At the PBEsol+DMFT level, the (11-20) surface of CoPt3 (space group R-3m) (4.1 Å film) shows a largest lasting moment of a d shell in the paramagnet of 1.849 μB and a largest instantaneous moment of a d shell of 2.029 μB.